r2SCAN0 run on SrCaSnPbTe4 (#10) finished: theoretical Eg = 2.54 eV
PBEsol+D3(BJ) run on Li2TeCl6 (P-31m), sheet, 2 layers finished: theoretical Eg = 2.93 eV
HSE12 run on K2Po (Fm-3m) finished: theoretical Eg = 2.52 eV
vdW-DF-cx run on LaPdGeP (P4/nmm), (100) surface, 8.3 Å film finished: theoretical Eg = 0.00 eV
HSE06+D3 run on Ca2In2S5 (P-3m1), sheet, 1 layer finished: theoretical Eg = 1.92 eV
optB88-vdW run on BaAu (Pnma), (100) surface, 12.4 Å film finished: theoretical Eg = 0.00 eV
r2SCAN run on Ni2AlP (#14), (010) face, 10.9 Å thick film finished: theoretical Eg = 0.00 eV
PBEsol run on Co12HfTiSi8 (#187) finished: theoretical Eg = 0.00 eV
PBEsol run on ScHfCu (#129), (100) face, 7.8 Å thick film finished: theoretical Eg = 0.00 eV
HSE12 run on CoAg3Cu2 (#12), (100) face, 8.2 Å thick film finished: theoretical Eg = 0.00 eV
HSE06 run on Mg4In3Ga2, thin (110)-oriented layer, slab thickness of about 8 Å, indexed in the ordered cell, In atoms nearest the surface replaced with Cd finished: theoretical Eg = 0.00 eV
r2SCAN run on TaW7 (#115) finished: theoretical Eg = 0.00 eV
HSE06 run on TaRh (P4/nmm) finished: theoretical Eg = 0.00 eV [experiment: TaRh (phase not stated): band gap 0 eV (a metal, no gap)]
HSE06 run on Hf2CuIn (#139), (100) face, 6.6 Å thick film finished: theoretical Eg = 0.00 eV
HSE12s run on Sr3Mg2Au3Sn (#38), (010) face, 6.7 Å thick film finished: theoretical Eg = 0.00 eV
HSE06 run on Ir8Cu (#139), (110) face, 11.4 Å thick film finished: theoretical Eg = 0.00 eV